DFT results

Formula  Space group  System  Functional  Remark  Isotropic hyperfine parameter a for ²⁷Al [MHz]  ²⁷Al anisotropic hyperfine constant b (A∥ = a + 2b) [MHz]
wurtzite AlN  -  complex of H at an interstitial site and substitutional Zr on the Al site, charge -1, spin 1/2, about Cs symmetry, nucleus: Al with 4 N at 1.83 to 1.91 Å, 5.31 Å from the atom with the most spin  DD-PBE0 on HSE06 geometries  the isotropic part lacks core polarization  19.3  0.94
α-Al2O3  R-3c  Ta on Al's site, charge -1, spin 3/2, about C3 symmetry, nucleus: Al with 6 O at 1.84 to 2.01 Å, 3.51 Å from the atom with the most spin, mean of 3 alike  DD-PBE0 on HSE06 geometries  the isotropic part lacks core polarization  7.93  0.67